First-principles data

| Compound | Space group | System | Theory | Remark | Isotropic hyperfine coupling constant of ⁶⁷Zn [MHz] | b(⁶⁷Zn) (hyperfine convention A∥ = a + 2b) [MHz] |
|---|---|---|---|---|---|---|
| wurtzite ZnO | P63mc, No. 186 | Mg dopant on a Zn site paired with a Zn-site vacancy (Mg(Zn)–V(Zn)), charge 0, spin 1, about C1 symmetry, nucleus: Zn with 4 O at 1.94 to 2.00 Å, 3.97 Å from the atom with the most spin | HSE | the isotropic part lacks core polarization | -9.87 | -0.95 |
| InGaZnO4 | P2/m, No. 10 | Al dopant on a Zn site paired with a Zn-site vacancy (Al(Zn)–V(Zn)), Ga and Zn ordered in rows, charge 0, spin 1/2, about C1 symmetry, nucleus: Zn with 4 O at 1.97 to 2.00 Å, 2.0 Å from the atom with the most spin | HSE | this charge is never the stable one; the isotropic part lacks core polarization | -15.3 | -1.06 |